DFT results

DD-r²SCAN run on m-hafnium dioxide, Si on the Hf site complexed with Si on the Hf site, total magnetization (μB): 0 for q = 0, 1 for q = -1 (remark: one charge is never the lowest (negative U); one vibration describes it poorly; such values missed their lab check) finished: SHR in charge state 0, from the geometry of charge state -1 = 52, ħω_eff, charge state q = 0, along the 0/-1 configuration coordinate = 47 meV, ħω_eff, charge state q = -1, along the 0/-1 configuration coordinate = 32 meV
DD-r²SCAN run on monoclinic zirconium oxide, N in an interstitial position, total magnetization (μB): 0 for q = -1, 1 for q = -2 (remark: a lower electronic state was found; one charge is never the lowest (negative U); one vibration describes it poorly; such values missed their lab check) finished: SHR in charge state -1, from the geometry of charge state -2 = 74, ħω_eff, charge state q = -1, along the -1/-2 configuration coordinate = 43 meV, ħω_eff, charge state q = -2, along the -1/-2 configuration coordinate = 33 meV
HISS run on wurtzite GaN [P63mc], B on Ga's site next to Li on Ga's site, net spin 0 μB at charge 0 and 1 μB at charge -1 (remark: the same atoms are lower as another defect; a lower electronic state was found; one vibration describes it poorly; from an extrapolated curve; such values missed their lab check) finished: SHR in charge state -1, from the geometry of charge state 0 = 70
HISS run on zinc-blende GaAs [F-43m], vacancy of As next to interstitial H, net spin 1 μB at charge -1 and 0 μB at charge -2 (remark: one charge is never the lowest (negative U); the same atoms are lower as another defect; one vibration describes it poorly; from an extrapolated curve; such values missed their lab check) finished: SHR in charge state -1, from the geometry of charge state -2 = 55